{"compound": "CHCOH adsorbate on Rh(211)", "method": "detailed balance with unit sticking on rev-vdW-DF2", "remark": "this method missed its lab check on binding energies", "log10 of the rate constant for desorption in s⁻¹ at 200 °C": -21.6, "log10 of the rate constant for desorption in s⁻¹ at 300 °C": -14.7, "log10 of the rate constant for desorption in s⁻¹ at 400 °C": -9.8}
{"compound": "CH₃N(CH₃)CH₂CHNCH₃* on Ni/Si-terminated NiSi(111)", "method": "detailed balance with unit sticking on optB88-vdW//rev-vdW-DF2", "remark": "the same calculation in rev-vdW-DF2 missed its lab check on binding energies", "log10 of the rate constant for desorption in s⁻¹ at 200 °C": -8.8, "log10 of the rate constant for desorption in s⁻¹ at 300 °C": -3.7, "log10 of the rate constant for desorption in s⁻¹ at 400 °C": -0.2}